NaCd2InS4 in Cm
functional: PBEsol
computed direct gap E_g,dir: 1.144 eV

BrPdTe in C2/m
functional: CAM-B3LYP
computed band gap: 3.65 eV